HfSi2C3 (P3m1) by r2SCAN (remark: without LO-TO splitting) => ω<sub>max</sub>(Γ) 911 cm-1
Y2AsPSe8 (C2) by SevenNet-0+D3(BJ) (machine-learned potential) (remark: doubtful: it relaxed to a cell whose proportions differ from the given one's by over 8%; without LO-TO splitting) => ω<sub>max</sub>(Γ) 384 cm-1
Cs4H4TeS3 (Cm), on the lattice of Rb4H4TeS3 by r2SCAN (remark: without LO-TO splitting) => ω<sub>max</sub>(Γ) 4291 cm-1
orthorhombic copper germanium selenide, (001) plane strained biaxially by -1% by PBEsol (remark: without LO-TO splitting) => ω<sub>max</sub>(Γ) 267 cm-1